β-Si$_{3}$N$_{4}$, substitutional Ti on the Si site neighboring substitutional B on the Si site (Ti$_{Si}$–B$_{Si}$), charge -1, Cs symmetry, local vibrational mode: the highest of 3, mostly of atoms other than the defect's B, in a phonon gap by r2SCAN meta-GGA (remark: its lab check passed, but had no case like this) => isotope shift of the harmonic wavenumber (¹⁰B in place of ¹¹B at the defect's B) 1.7 cm-1, isotope shift of the harmonic wavenumber (¹⁵N in place of ¹⁴N at an N 1.67 Å from the defect's B) -8.6 cm-1
monoclinic HfO2 (P21/c), In on Hf's site next to interstitial H, charge 0, C1 symmetry, local vibrational mode: the 2nd highest of 2, a bend or wag of H across its bond to O by r2SCAN meta-GGA => isotope shift of the harmonic wavenumber (¹⁸O in place of ¹⁶O at an O 0.97 Å from the defect's H) -3.0 cm-1
α-Al$_{2}$O$_{3}$, substitutional C on the O site neighboring substitutional C on the O site (C$_{O}$–C$_{O}$), charge -1, C1 symmetry, local vibrational mode: the 2nd highest of 2 by r2SCAN meta-GGA (remark: its lab check passed, but had no case like this; may lie within the host's longitudinal optical band) => isotope shift of the harmonic wavenumber (¹³C in place of ¹²C at both of the defect's C) -10.5 cm-1, isotope shift of the harmonic wavenumber (¹⁸O in place of ¹⁶O at a nearby O) -12.7 cm-1
diamond cubic Si (Fd-3m, cubic), N interstitial defect neighboring a C substitutional (N$_{i}$–C$_{Si}$), charge 0, C1 symmetry, local vibrational mode: the 5th highest of 5 by r2SCAN meta-GGA => isotope shift of the harmonic wavenumber (¹³C in place of ¹²C at the defect's C) -17.3 cm-1, isotope shift of the harmonic wavenumber (³⁰Si in place of ²⁸Si at a Si 2.00 Å from the defect's C) -2.4 cm-1
low quartz (SiO$_{2}$), substitutional N on the O site neighboring substitutional C on the Si site (N$_{O}$–C$_{Si}$), charge 0, C1 symmetry, local vibrational mode: the 3rd highest of 4, in a phonon gap by r2SCAN meta-GGA (remark: its lab check passed, but had no case like this; may lie within the host's longitudinal optical band) => isotope shift of the harmonic wavenumber (¹³C in place of ¹²C at the defect's C) -10.1 cm-1, isotope shift of the harmonic wavenumber (¹⁵N in place of ¹⁴N at the defect's N) -2.6 cm-1
4H-SiC (P6$_{3}$mc, hexagonal), substitutional F on the C site neighboring antisite C on the Si sublattice (F$_{C}$–C$_{Si}$), 4H polytype, charge -1, Cs symmetry, local vibrational mode: the only one, mostly of atoms other than the defect's C and F, in a phonon gap by r2SCAN meta-GGA (remark: its lab check passed, but had no case like this) => isotope shift of the harmonic wavenumber (¹³C in place of ¹²C at the defect's C) -1.0 cm-1